Simulation summary

L1_2 Ir3Ti at Ti richness 0.35 by PBE (five facets) => γ_avg 2.63 J/m², exposure percentage of the dominant crystal planes 39.9 %, WF spread 399 meV
Ir3V (L12) at V richness 0.89 by PBE (five facets) => γ_avg 2.71 J/m², area fraction of {100} facets 11.0 %, exposure percentage of the dominant crystal planes 56.2 %, WF spread 400 meV